When monoclinic Zn3SeS2 in Cc is calculated with DFT-r2SCAN, the formation energy per atom is -0.93 eV per atom. We ran rev-vdW-DF2 on hexagonal NbMoS4 in P-6m2 and found that its theoretical bandgap energy is 0.00 eV. We ran r2SCAN0 on orthorhombic CrSn8Ge7F48 in Fmmm (remark: the magnetic order is undecided) and found that its magnetic moment per atom is 0.03 μB per atom. When Zn3WN4 in Pmn21 is calculated with r2SCAN+rVV10, the volume per atom is 12.1 Å³ per atom. We ran DFT-r2SCAN on the (112) face of tetragonal Fe4Co in I4/mmm and found that its γ_surf is 2.81 J/m^2. When rhombohedral Mg2IrCu3 in R-3m is calculated with DFT-r2SCAN, the volume per atom is 14.5 Å³ per atom. When orthorhombic Cs2Zn3GeSb4 in Ibam is calculated with DFT-r2SCAN, the volume per atom is 31.8 Å³ per atom. When orthorhombic Y3BiO7 in Cmcm is calculated with r2SCANh, the formation energy per atom is -2.99 eV per atom. We ran r2SCAN+rVV10 on Ca2NiGe2 in C2/m and found that its K0 is 66 GPa. When the Br interstitial (Br_i) in trigonal dysprosia (Dy2O3) in P-3m1 is calculated with the study of a defect (r2SCAN, against HSE06's band edges, with one trapped carrier's self-interaction removed), the defect formation energy at mid-gap under the most favorable growth conditions is 4.20 eV and the interstitial formation energy at mid-gap (elemental reference) is 3.12 eV. We ran r2SCANh on trigonal Sc18Mo2SeO36 in P-3 and found that its formation energy per atom is -3.42 eV per atom. We ran G₀W₀@r2SCAN on monoclinic AgV4O10 in Cm (start: r²SCAN) and found that its G0W0 quasiparticle weight at the Fermi level (r2SCAN starting point) is 0.52, its band narrowing at EF from r2SCAN to G0W0 is -8 % and its r2SCAN+G0W0 occupied QP bandwidth is 0.51 eV.